First-principles data

PBEsol run on monoclinic strontium pyrotantalate [#12] finished: ε_∞ (isotropic average) = 3.311, mean long-wavelength refractive index = 1.820
r2SCAN run on orthorhombic Al6As5Sb [#21], at 3 GPa (remark: without LO-TO splitting) finished: highest optical phonon frequency at Γ = 399 1/cm
AM05 run on trigonal CaBiPO6 [#149] finished: calculated lowest direct band-gap energy E_dir = 1.838 eV
LDA run on trigonal ZnCd2Se3 [#156] finished: volume = 25.5 Å3/atom
HISS run on orthorhombic ordered Mg0.2Hg0.8S0.2Te0.8 [#44], -1% uniaxial strain along [001] finished: calculated energy gap = 0.66 eV
HSE12 run on Ir7Ga [Fm-3m] finished: wavenumber of the lowest-lying optical phonon at the Brillouin zone centre (negative if imaginary) = 92.89 1/cm
HSE06 run on PdAu7 [Fm-3m] finished: volume = 17.2 Å3/atom
HSE06 run on orthorhombic Ga3AsS2 [#71] (remark: without LO-TO splitting) finished: highest optical phonon frequency at Γ = 240 1/cm